Calculated properties

amorphous SiBCN with 8 at.% H (Si<sub>28</sub>B<sub>24</sub>N<sub>54</sub>C<sub>8</sub>H<sub>10</sub> model), reaction B-C + H2 → B-H + H-C of one molecule with one B-C bond, at one 1.72 Å bond picked for a low transition state, with the attacked B bonded to 1 N and 2 C, and the leaving C to 4 B at angles of 87°, 109° and 119° to the bond, in the product by r2SCAN+rVV10 (remark: the glass is a bond-switching model) -> atoms-in-molecules (AIM) charge on the B undergoing attack 2.03 e, net atomic charge of the leaving C from Bader analysis -2.00 e, q<sub>Bader</sub>(attacking H of the molecule) -0.63 e, Bader charge q(H) of the transferred atom 0.03 e